## thermal ALD of CuAl2 on Al-terminated θ-CuAl2(001) from [Cu(iPr-amd)]2, then Al(C2H5)3, doses: 10 Pa for 2 s then 100 Pa for 10 s, with 5 s purges, iPr-amd: N,N'-diisopropylacetamidinate
a mean-field microkinetic model on RPBE//rev-vdW-DF2 (worse than guessing on published processes) results
remark: this model missed its lab check; the precursor already loosens a ligand as it lands; the model has no sink for the precursor's carbon, so any that stays limits growth; saturation is unsure, as dense layers rebuild the surface; no growth of CuAl2, with solid AlN favoured; that may be false, as this functional puts deposition too far uphill; not yet steady
net number of Al atoms deposited per unit area per cycle at 300 °C: 0.0070 atoms/nm²
net number of Cu atoms deposited per unit area per cycle at 300 °C: 0.010 atoms/nm²
net number of Al atoms deposited per unit area per cycle at 400 °C: 0.015 atoms/nm²
net number of Cu atoms deposited per unit area per cycle at 400 °C: 0.00 atoms/nm²

## thermal ALD of NiAl on Al/Ni-terminated NiAl(110) using NiCl2, Al(CH3)3 and H2 in sequence, doses: 10 Pa for 2 s then 100 Pa for 10 s then 100 Pa for 10 s, with 5 s purges
a mean-field microkinetic model on RPBE//rev-vdW-DF2 (worse than guessing on published processes) results
remark: this model missed its lab check; growth from the precursor alone may be false; self-limited growth, off the film's composition
net number of Al atoms deposited per unit area per cycle at 200 °C: 0.00 atoms/nm²
net number of Ni atoms deposited per unit area per cycle at 200 °C: 4.1 atoms/nm²
net number of Al atoms deposited per unit area per cycle at 300 °C: 0.00 atoms/nm²
net number of Ni atoms deposited per unit area per cycle at 300 °C: 3.6 atoms/nm²
net number of Al atoms deposited per unit area per cycle at 400 °C: 0.60 atoms/nm²
net number of Ni atoms deposited per unit area per cycle at 400 °C: 1.6 atoms/nm²